Calculated properties

Crystal	Space group	System	Method	Remark	Result
TaAg2Al2Ge	I4/mmm, tetragonal	-	DFT (r2SCAN)	-	energy of formation 0.03 eV/atom
Ti2PtAl3	P63/mmc, hexagonal	ε_biax = +3% in the (0001) plane, all other strains zero	PBEsol+SOC	doubtful	net moment 0.20 μB/atom
Ag3AsS4	Pmn21, orthorhombic	(100)-plane biaxial strain: +2%	hybrid DFT (HSE06)	-	calculated band gap 1.63 eV
Cd2Gd	Fd-3m, cubic	-	DFT (PBEsol)	-	volume 23.5 Å³/atom